Computed values

Sn2In3AgS8 (R3m), P substitutional on Sn (6-fold site), 1 out of 4 / r2SCAN / ΔE_sub 1.26 eV
trirutile VTa2O6, (100) face, thickness t = 4.8 Å / PBEsol (remark: not the ground state) / net spin moment 0.33 μ_B/atom
La3Y2, (10-11) film, about 9 Å thick ({733} on the underlying cubic axes), with Lu for the outermost Y / r2SCAN / DOS within ~0.2 eV of EF 1.493 states/eV per atom
Sc6Mg2C (Fm-3m), neutral Mg vacancy, 36-atom host supercell / HSE06 (remark: doubtful: the average over energy may be far from the value at the Fermi level itself, and can even change the other way) / DOS within ~0.4 eV of EF 0.743 states/eV per atom
Al5Mn2Sc (I4/mmm), neutral Sc vacancy, 32-atom host supercell / r2SCAN / DOS within ~0.4 eV of EF 0.441 states/eV per atom / spin polarization around the Fermi energy -21.16 % / total spin magnetic moment of the cell 24.53 Bohr magnetons / maximum atom-resolved spin moment 3.324 Bohr magnetons
InCu2Lu2 (P4/mbm), (100) face, thickness t = 7.2 Å / PBEsol / specific surface energy 1.52 J/m²
ZrF4 (Ccce) / r2SCAN+D3(BJ)-ATM (remark: doubtful) / mh* (harmonic average over directions) 3.083 m_e
Bi2PbO6 (P-31m) / optB88-vdW / GH 33.32 GPa / aggregate Young's modulus Y (VRH) 87.54 GPa / single-crystal elastic constant C11 162.3 GPa / single-crystal elastic constant C12 89.13 GPa / single-crystal elastic constant C13 54.24 GPa / single-crystal elastic constant C33 72.23 GPa
Al6Cu5Ni (Cmmm), (010) face, thickness t = 18.5 Å / HSE06 (remark: doubtful: the k-mesh, or the interpolation on it, may be too coarse) / E_vac − EF 4.65 eV
WZrSi (Pnma), (001) face, thickness t = 8.2 Å / r2SCAN / DOS within ~0.2 eV of EF 0.686 states/eV per atom
RuPdF6 (R-3), Os substitutional on Ru, 1 out of 4 / PBEsol / maximum atom-resolved spin moment 1.239 Bohr magnetons
SnAg3Se4 (I-42m), Cu substitutional on Ag (site 2 of 2), 1 out of 12 / HSE06 / DOS within ~0.4 eV of EF 0.499 states/eV per atom
ScNaAs2O7 (C2), neutral O vacancy (site 2 of 4), vs. pure elements, 33 atoms/cell / rMS-RPBEl (remark: doubtful: it includes the strain energy of another functional's geometry) / formation energy 1.94 eV
Ga2Pt2ScCa (P-3m1) / HSE12s / DOS within ~0.2 eV of EF 0.451 states/eV per atom
Cu2Ti (P6/mmm), Zr substitutional on Ti, 1 out of 9 / HSE06 / ΔE_sub -0.06 eV
PtTi10Sb5 (I422), neutral Ti-on-Sb antisite defect (next to 10 Ti), vs. pure elements, 32 atoms/cell / r2SCAN+D3(BJ)-ATM+SOC (remark: doubtful: it includes the strain energy of another functional's geometry) / formation energy 2.32 eV
zinc orthosilicate (Zn2SiO4) (I-42d), Bi substitutional on Zn, 1 out of 8 / vdW-DF2 (remark: doubtful: it includes the strain energy of another functional's geometry) / ΔE_sub 3.73 eV
Ti3PdAl2 (Cmmm), (100) surface, 5.7 Å film / PBEsol / DOS within ~0.2 eV of EF 1.246 states/eV per atom
Zn3CdMgTe5 (Imm2) / PET-MAD-S 1.6 (machine-learned potential) / mean atomic volume 30.8 A^3/atom
Mo3Ta2S10 (Cm) / r2SCAN+D3(BJ) / mean atomic volume 18.3 A^3/atom
Ca3Sn2PbHg3O6Cl6 (Cm) / PBEsol / mean atomic volume 20.0 A^3/atom
ScZrP2 (R-3m) / PET-OMAD-S (machine-learned potential) / mean atomic volume 17.9 A^3/atom
Ti3CrAl2C2 (P3m1), Zr substituting for Ti (site 3 of 3), 1 in 12 / r2SCAN+SOC / DOS within ~0.4 eV of EF 0.468 states/eV per atom
Zr3Pd4As4 (I-42m) / PBEsol / E_f -0.74 eV atom⁻¹